{"formula": "Cs2ZnNp2S6", "sg": "C2/m", "xc": "r2SCAN+rVV10", "calculated minimum direct band gap [eV]": 1.14, "bandgap calculated with spin–orbit coupling (SOC) [eV]": 0.96}
{"formula": "Ag3OsBr6Cl2", "sg": "C2/m", "xc": "HSE06", "calculated minimum direct band gap [eV]": 0.36}
{"formula": "Ba2MgIn2P4", "sg": "C2/m", "xc": "HSE06", "calculated minimum direct band gap [eV]": 1.49, "bandgap calculated with spin–orbit coupling (SOC) [eV]": 1.08}
{"formula": "La3NTe3", "sg": "C2/m", "xc": "HSE06", "calculated minimum direct band gap [eV]": 2.02, "bandgap calculated with spin–orbit coupling (SOC) [eV]": 1.70, "calculated minimum direct band gap with spin-orbit coupling [eV]": 1.95}
{"formula": "Na2TlMnO4", "sg": "P2/m", "xc": "HSE06", "calculated minimum direct band gap [eV]": 1.98, "bandgap calculated with spin–orbit coupling (SOC) [eV]": 1.98}
{"formula": "TlFeTiS3", "sg": "P-1", "xc": "HSE06", "calculated minimum direct band gap [eV]": 1.12, "bandgap calculated with spin–orbit coupling (SOC) [eV]": 1.12}
{"formula": "Rb2NpBr4Cl2", "sg": "C2/m", "xc": "HSE06", "calculated minimum direct band gap [eV]": 3.08}
{"formula": "KPbCr2F9", "sg": "Pnma", "xc": "HSE06", "calculated minimum direct band gap [eV]": 5.48, "bandgap calculated with spin–orbit coupling (SOC) [eV]": 5.41}
{"formula": "YInGa2S6", "sg": "C2/c", "xc": "r²SCAN", "calculated minimum direct band gap [eV]": 1.84}
{"formula": "AlS", "sg": "C2/m", "xc": "HSE06", "calculated minimum direct band gap [eV]": 3.55, "bandgap calculated with spin–orbit coupling (SOC) [eV]": 2.60}
{"formula": "RaNiAtO6", "sg": "C2", "xc": "HSE06", "calculated minimum direct band gap [eV]": 2.12, "bandgap calculated with spin–orbit coupling (SOC) [eV]": 2.11}
{"formula": "Rb2LiRhBr6", "sg": "P-3m1", "xc": "HSE06", "calculated minimum direct band gap [eV]": 2.89, "bandgap calculated with spin–orbit coupling (SOC) [eV]": 2.79}